Simulation summary

restructured surface of fluorine-containing amorphous SiO2 following exchange of 1.4 oxygen atoms per nm² for 2 F apiece, in-plane supercell area: 1.45 nm2 / r2SCAN+rVV10 (remark: one patch of a glass that a learned potential made) / number of cleaved back bonds in the supercell: 0.0
hydroxylated wurtzite ZnO(0001) (5.6 bridging OH/nm²) with 1.8 OH/nm² exchanged for F, in-plane supercell area: 1.08 nm2 / r2SCAN+rVV10 (remark: the polar slab has an unscreened field) / number of cleaved back bonds in the supercell: 0.0
ruthenium (0001) surface, bare before adsorption, with 15.9 × 10¹⁴ S atoms/cm² adsorbed, in-plane supercell area: 0.76 nm2 / r2SCAN+rVV10 (remark: a rebuilt layer, which a real surface needn't reach) / number of cleaved back bonds in the supercell: 23
Si(111) terminated with 1 ML H (one per top Si atom) and carrying an extra 1.7 H/nm², in-plane supercell area: 1.15 nm2 / r2SCAN+rVV10 (remark: a rebuilt layer, which a real surface needn't reach) / number of cleaved back bonds in the supercell: 1